DFT results

| Formula | Symmetry | System | Functional | Remark | Result |
|---|---|---|---|---|---|
| cubic perovskite TlNiF3 | - | - | GGA-PBEsol | not the ground state | compression modulus 89 GPa |
| Y6WS12 | R-3 | -2.4% biaxial strain in the (0001) plane, other dimensions held | GGA-PBEsol | - | reciprocal of the direction-averaged inverse hole effective mass 0.588 m₀; E_strain 15.77 meV/atom; average in-plane stress (tensile positive) -4.700 GPa |
| rhombohedral CsNa2P | R3m, #160 | with the lattice vectors of CsNa2As | HSE06 | - | calculated bandgap energy 0.6 eV |
| CdCl2-type CoCl2 | - | - | optB88-vdW | - | Hill-averaged shear modulus GH 12.60 GPa; polycrystalline Young's modulus (Hill) 33.12 GPa; elastic stiffness constant C11 67.65 GPa; elastic stiffness constant C12 32.09 GPa; elastic stiffness constant C13 13.18 GPa; elastic stiffness constant C33 36.17 GPa |
| Nb2Si3C5 | I-4m2 | -3.6% biaxial strain in the (001) plane | r²SCAN | - | volume per atom 11 Å³ per atom |
| Cd5HgSe4Te2 | P3m1 | - | Stillinger-Weber (force field) | - | Hill-averaged shear modulus GH 23.95 GPa; polycrystalline Young's modulus (Hill) 61.68 GPa; elastic stiffness constant C11 80.85 GPa; elastic stiffness constant C12 33.12 GPa; elastic stiffness constant C13 30.21 GPa; elastic stiffness constant C33 87.35 GPa |
| ZrCo5 | P6/mmm | - | r²SCAN | - | DOS near EF (about ±0.2 eV) 1.049 states/eV per atom; spin polarization near the Fermi level -59.01 %; highest spin moment of any atom 1.812 μB; total-energy difference E − E_F-43m 20.90 meV/atom |
| TaAlRu | Pmma | - | HSE06 | - | DOS near EF (about ±0.4 eV) 0.460 states/eV per atom |
| Al4PAsSb2 | I-42m | - | GGA-PBEsol | - | E_f -0.3 eV/atom |
| 8H-SiC | - | - | r²SCAN | - | median photon energy of the optical transitions 8.008 eV |
| cubic LiBi | Pm-3m, #221 | - | r²SCAN | - | E_f -0.4 eV/atom |
| triclinic BaPb | P-1, #2 | - | optPBE-vdW | - | volume per atom 39 Å³ per atom |